Task: estimate the PBEsol+DMFT result for a copper dopant on a silicon site in D03 Fe3Si (25% Cu).
Answer: maximum dynamically screened moment of a d shell in the paramagnetic state 2.292 Bohr magnetons and maximum instantaneous local moment of a d shell 2.581 Bohr magnetons

Task: estimate the SG4 result for the Ru2LaGeP(100) surface in I4mm (4.1 Å film).
Answer: vacuum work function 4.02 eV

Task: estimate the GGA-PBEsol result for CoAu5InSn in Pm.
Answer: magnetization M 0.18 Bohr magnetons per atom

Task: estimate the optB88-vdW result for a neutral O vacancy (site 5 of 6) in Bi4V2O11 in P-1 (34-atom cell).
Answer: net μ_spin per cell 2 Bohr magnetons and maximum local spin moment 1.613 Bohr magnetons

Q: What does r²SCAN give for the Al6Cu7(10-11) surface in R-3m (4.1 Å film)?
A: The E_surf is 1.42 J m-2.

Q: What does PET-MAD-S 1.6 (machine-learned potential) give for a neutral tin-on-scandium antisite in Sn2Sc6O in P-3m1 (27-atom cell, from the pure elements)?
A: The formation energy E_f is 0.55 eV.

Q: What does r2SCAN+D3(BJ)-ATM give for a neutral missing nitrogen atom (site 4 of 8) in Al5InSc2N8 in Pm (32-atom cell, from the pure elements) (remark: doubtful: it includes the strain energy of another functional's geometry)?
A: The formation energy E_f is 5.25 eV.

Q: What does PET-OMAD-S (machine-learned potential) give for the (110) surface of Ti4RuAg in P4/mmm (8.5 Å film)?
A: The E_surf is 1.98 J m-2.

Q: What does SevenNet-l3i5 (machine-learned potential) give for a neutral missing palladium atom in Pd2Ca2Sr in P4/mbm (30-atom cell, from the pure elements)?
A: The formation energy E_f is 1.27 eV.

Task: estimate the HSE result for the (100) surface of Ni2HfGe2 in P4/nmm (5.6 Å film).
Answer: electronic density of states near the Fermi level (within about 0.2 eV) 0.436 states/eV per atom

Task: estimate the vdW-DF result for a potassium dopant on a strontium site (3-fold site) in AgSr2 in C2/m (1 in 24) (remark: doubtful: it includes the strain energy of another functional's geometry).
Answer: substitution energy E_sub 0.49 eV

Q: What does HISS give for the Zn2Hg2CdTe5(100) surface in I-4m2 (4.5 Å film)?
A: The calculated energy band gap is 2.53 eV.

Task: estimate the WC result for the Al2Ca3O6(101) surface in I4/mmm (3.6 Å film).
Answer: calculated minimum direct band gap 3.434 eV

Task: estimate the HISS result for a sulfur dopant on a tellurium site in SbTeI in C2/m (1 in 12).
Answer: calculated maximum gap around the Fermi energy 1.442 eV and calculated occupied-unoccupied gap 1.442 eV
As measured, undoped SbTeI (phase not stated) has an optical gap of 1.25 eV (along c, light polarised E parallel to c).

Task: estimate the GGA-PBEsol result for a vanadium dopant on a silicon site in beta-NaFeO2-type MgSiN2 (1 in 8).
Answer: net μ_spin per cell 1 Bohr magnetons and maximum local spin moment 0.754 Bohr magnetons

Q: What does GGA-PBEsol give for a neutral missing iron atom in FeTlS2 in C2/m (32-atom cell) (remark: doubtful)?
A: The spin polarisation of the electronic states near the Fermi level is -3.64 %, the net μ_spin per cell is 4.76 Bohr magnetons and the maximum local spin moment is 1.958 Bohr magnetons.